monoclinic Ga3AlZn6O12 in Pm, No. 6 by WC (remark: doubtful: it includes the strain energy of another functional's geometry) => energy of mixing ΔE_mix (reference states: Zn3Ga2O6 and Zn3Al2O6, both in space group R3m) 19.93 meV atom⁻¹